Calculated properties

Crystal & Symmetry & Case & Functional & Remark & Result \\
\hline
amorphous In-Ga-Zn oxide (In:Ga:Zn = 2:1:3) & - & Ga atom (bonded to 4 O; 3.81 Å from the defect) at interstitial H (charge -1; as a hydroxyl; nearest metals Zn at 2.5 Å, Zn at 2.6 Å, In at 2.8 Å, Ga at 3.0 Å and In at 3.2 Å) & LAK on r²SCAN geometries & such values missed their lab check; a learned potential made the glass; it may ionize in a larger cell; metals trap two of the electrons, and in HSE06 such forms are almost never as stable as charge +1; includes a lasting rearrangement of the glass & NQCC C_Q for Ga-71 16.2 MHz \\
rhombohedral indium gallium zinc oxide (ZnInGaO₄) & R3m, no. 160 & As substituting for In (AsIn), ordered model, charge +2, no free-carrier scattering, 1e20 defects/cm³ & PBEsol (partly with r²SCAN force constants) + T-matrix and Boltzmann transport & the same calculation in r2SCAN missed its lab check on dopants that give free carriers; the real, disordered material conducts heat much less well & mean inverse phonon lifetime at 3 THz from the defect mass difference alone 9.9 ns⁻¹ \\
6-layer WS₂ with AbA BcB CaC AbA BcB AbA stacking & - & sites lettered from the bottom, anions in capitals & r²SCAN+rVV10 & not checked against measurements & layer 5 contribution to the CBM (layers counted from the bottom) 0.00 %; layer 6 contribution to the CBM (layers counted from the bottom) 0.00 % \\
ordered Hf₀.₅Zr₀.₅O₂ & Pc, no. 7 & Si substituting for Hf next to Ta substituting for Hf (SiHf–TaHf), polar orthorhombic phase, Hf and Zr in alternate (001) planes, charge +1 & r2SCAN & such values missed their lab check & initial-state O 1s BE shift vs. pristine bulk (one atom, 1.3 Å from defect center) -0.23 eV; initial-state O 1s BE shift vs. pristine bulk (one atom, 1.5 Å from defect center) -0.02 eV; initial-state O 1s BE shift vs. pristine bulk (one atom, 2.1 Å from defect center) 0.32 eV; initial-state O 1s core-level binding-energy shift relative to the perfect crystal (single atom 2.5 Å from the defect center, lower value of the 2 inequivalent sites at that distance) 0.27 eV; initial-state O 1s core-level binding energy shift relative to the pristine crystal for an atom 2.5 Å from the defect center (higher value of 2 inequivalent site types at that distance) 0.63 eV; initial-state O 1s core-level binding-energy shift relative to the perfect crystal (single atom 2.9 Å from the defect center, lower value of the 2 inequivalent sites at that distance) -0.27 eV \\
the gas-phase dissociation Ni(OH)(hfac) → Ni(hfac) + OH & - & hfac: hexafluoroacetylacetonato & r²SCAN-D4//ωB97X-D3(BJ) & not checked against measurements & dissociation energy at 0 K 3.54 eV \\
tetragonal niobium trialuminide (NbAl₃) & I4/mmm, no. 139 & Mo solute, rich limits set by the pure elements or spontaneous vacancies, ignoring other compounds & PBEsol on r²SCAN geometries & the same calculation in r2SCAN missed its lab check; this route is in doubt & activation energy for Al-vacancy-mediated diffusion at equilibrium under Nb-rich conditions, referenced to the most stable site 3.39 eV; equilibrium activation energy Q for diffusion via Al vacancies in the Al-rich limit, measured from its lowest-energy site 6.22 eV \\
the reaction CCCH2CH2C(O)O* + O* → CCCH2CHC(O)O* + OH* on Ir(100) & - & - & rev-vdW-DF2 & the barrier may be too low, as DFT didn't follow the whole path & r(C···H) of the scissile bond in the transition structure 1.55 angstrom; hydrogen-oxygen distance in the activated complex (bond being formed) 1.09 angstrom; absolute value of the transition-state imaginary frequency, frozen slab 487 cm-1; net Bader charge on the adsorbate in the activated complex -1.70 e; zero-point vibrational energy correction to the forward reaction barrier -0.16 eV \\
bare β-Si3N4(10-10) & - & intact adsorbed SiH2Cl2, coverage 0.76 per nm² & r²SCAN on r²SCAN+rVV10 geometries & at best metastable, as a reacted form is lower & vacuum-level shift upon adsorption (vs. the adsorbate-free surface) -0.58 eV \\
freestanding (201)-oriented antipolar Pbca ZrO₂ thin film with a thickness of 8 cation layers & - & indexed on a 10.1 × 5.3 × 5.1 Å cell, with 6 H2O taken up on each face per 75 Å² cell & r²SCAN+rVV10 & not checked against measurements & tensile surface stress along the 5.26 Å in-plane lattice vector (compression negative) -0.01 N/m; surface stress f⊥ (perpendicular to the 5.26 Å cell edge, positive for tension) -0.09 N/m; absolute shear surface stress along the 5.26 Å lattice vector 0.00 N/m \\
formation of Sc(SiBrF₂)Br₂ from ScBr₃ and SiF₂ via gas-phase insertion & - & - & collision-limit rate theory on CCSD(T)//ωB97X-D3(BJ) & the same calculation in ωB97M-V missed its lab check on rates; no saddle was found, and the real rate may be far lower; a species has a lower isomer; one step's saddle wasn't found in DFT; may be far slower at low pressure; the bond is only partly broken in the product & base-10 logarithm of an upper limit to the limiting high-pressure rate constant k∞ in cm³ molecule⁻¹ s⁻¹ at 100 °C -9.5; base-10 logarithm of an upper limit to the limiting high-pressure rate constant k∞ in cm³ molecule⁻¹ s⁻¹ at 200 °C -9.5; base-10 logarithm of an upper limit to the limiting high-pressure rate constant k∞ in cm³ molecule⁻¹ s⁻¹ at 300 °C -9.4; base-10 logarithm of an upper limit to the limiting high-pressure rate constant k∞ in cm³ molecule⁻¹ s⁻¹ at 400 °C -9.4 \\
diamond cubic Si & Fd-3m & N on Si's site next to interstitial C, net spin 1 μB at charge 0 and 0 μB at charge -1 & DD-r²SCAN & such barriers missed their lab check, and real ones can be far lower & classical activation energy for electron capture at charge 0, from the CC diagram 0.00 eV; electron capture barrier from Marcus theory (initial charge state 0) 0.00 eV; hole capture barrier from Marcus theory (initial charge state -1) 1.05 eV \\
hexagonal niobium mononitride (NbN) & P6̄m2, no. 187 & Be substituting for N (BeN), rich limits set by the pure elements or spontaneous vacancies, ignoring other compounds & r2SCAN & not checked against measurements & Be impurity formation energy in the Nb-rich limit, referenced to bulk Be 3.56 eV; Be impurity formation energy in the N-rich limit, referenced to bulk Be 6.22 eV \\
α-cristobalite SiO2(101) with 4.9 single silanols per nm² & - & band of the S-H stretch of SH bonded to Hf (one mode per cell) at the reacting site after the step O-HfI3* + H2S → O-HfI2(SH)* + HI (earlier: HfI4 binds at O-H and loses I as HI), 1.6 nm² cell & r²SCAN+rVV10 & not checked against measurements; the product may have lower forms & surface-normal component of the infrared intensity per cell 0.1 km/mol \\
unsaturated bond on three-coordinate Si (nearest neighbors Ge, O and Si) near the boundary between SiO₂ and the (001) face of Si₀.₅Ge₀.₅ strained to the lattice parameter of Si & - & 0.7 Å into the Si0.5Ge0.5 from interface 2, total charge -1, reaction: Si-H + H in a bond of the channel → bare Si + H2 & HISS & one path at one site in one model; the bonds that change differ from those named; the products have a lower arrangement; the same calculation in HSE06 missed its lab check & energy of the final state relative to the neutral dangling bond alone, H2 in the gas and an electron at the conduction edge of Si0.5Ge0.5 0.74 eV \\
(0001)-oriented wurtzite Zn₀.₆₇Mg₀.₃₃O between short-circuited titanium-terminated TiC(111) electrodes & - & 8 cation planes thick, ordered alloy with zigzag chains of the rarer cation, rock-salt TiC strained to fit the film, single domain & PBEsol with a finer k-mesh on r²SCAN+rVV10 geometries & the same calculation in r2SCAN+rVV10 missed its lab check; the electrode is strained by up to 6.1%; an interface reacted; carriers spilled into the film in r2SCAN+rVV10, so barriers and fields reflect a pinned band edge, not the interface; includes any change in the interface's bonding & change in electron Schottky barrier height on polarization reversal (P away from minus toward the electrode) -0.94 eV \\
amorphous oxide of Ga and Zn in the atomic ratio 1:5 & - & O atom (bonded to 1 Ga and 2 Zn; 2.91 Å from the defect) at an O vacancy holding two H (charge 0; as two H on metals; the missing O was bonded to 1 Ga and 3 Zn; nearest metals Ga at 1.6 Å, Zn at 2.1 Å, Zn at 2.2 Å, Zn at 3.0 Å and Zn at 3.5 Å) & r2SCAN & not checked against measurements; a learned potential made the glass; includes a lasting rearrangement of the glass; with the core hole its sign may differ & initial-state oxygen 1s core-electron binding energy minus its mean value in the film without defects -0.26 eV; defect-induced initial-state shift in the O 1s binding energy of the same atom -0.07 eV \\